Calculated properties

formula	space group	functional	static εr
CdHfF6	Fm-3m	DFT (PBEsol)	6